DFT results

rhombohedral ScYO3 (scandium yttrium oxide) [#161] by r²SCAN (remark: doubtful) → hole effective mass mh* harmonically averaged over directions 2.039 m_e
trigonal ZrCr2MoN4 (zirconium chromium molybdenum nitride) [#156] by rSCAN (remark: not the ground state) → electronic density of states near the Fermi level (within about 0.2 eV) 0.370 states/eV per atom, electron spin polarization in an energy window around EF 14.17 %, largest on-site spin moment 2.758 Bohr magnetons
orthorhombic Co-Cu-In-Bi compound Co3Cu3In2Bi2 [#25] by PBEsol → average volume per atom 16.8 Å³/atom
triclinic MgCdHg3ZnTe6 [#1], under uniaxial strain of +1.2% in the [010] direction by PET-OMAD-S (machine-learned potential) → average volume per atom 33.2 Å³/atom
monoclinic HfTa3Si4 (hafnium tantalum silicide) [#6] by PBEsol → electronic density of states near the Fermi level (within about 0.2 eV) 0.501 states/eV per atom
monoclinic PbSi3C4 [#8], in the SnSi3C4 lattice by GFN1-xTB (tight binding) → computed smallest direct gap 2.912 eV
tetragonal TaTiC2 (tantalum titanium carbide) [#123] by WC → average volume per atom 10.5 Å³/atom
orthorhombic PbZrO3 (lead zirconium oxide) [#38], under uniaxial strain of +1% in the [010] direction by PBEsol → electron band mass 0.33 m_e
argutite (GeO2) by PBE+D3 (remark: doubtful: it includes the strain energy of another functional's geometry) → ΔE relative to P3221 -46.85 meV atom⁻¹
alpha-Si3N4 [P31c], +2% biaxial strain in the (0001) plane by GFN1-xTB (tight binding) → elastic strain energy 9.734 meV atom⁻¹, mean in-plane stress σ∥ (positive = tensile) 6.829 GPa
face-centered cubic Hf by r²SCAN (remark: doubtful) → mean Fermi speed 4.514 10⁵ m/s
SnPbGe2P2As2 [Cm] by PET-MAD-S 1.6 (machine-learned potential) → average volume per atom 22.0 Å³/atom
cubic KLaZrNbO6 [#216], pressurized to 5 GPa by PBE → electronic density of states near the Fermi level (within about 0.2 eV) 0.255 states/eV per atom
α-CsCl [#221], -0.75% equibiaxial strain in (110) by HSE06@PBE → computed smallest direct gap 6.304 eV [observed: unstrained CsCl (Pm-3m): band gap 8.3 eV]
tetragonal Cd2MgTe3 (cadmium magnesium telluride) [#119] by r2SCAN+rVV10 → average volume per atom 34.3 Å³/atom
Zr3Ti2N5 [C2/m], -1.5% biaxial strain in the (100) plane by SevenNet-0 (machine-learned potential) → elastic strain energy 8.616 meV atom⁻¹, mean in-plane stress σ∥ (positive = tensile) -8.307 GPa